DFT results

With r²SCAN, we obtain for Ge2PN3 (space group P21) an average N nearest-neighbor distance of 1.519 Å.